First-principles data

CaLi2SiSe4 (I-42m) by r2SCAN meta-GGA -> mean Li Bader volume 3.9 Å³, mean Ca Bader volume 15.3 Å³, mean Si Bader volume 7.7 Å³, mean Se Bader volume 37.4 Å³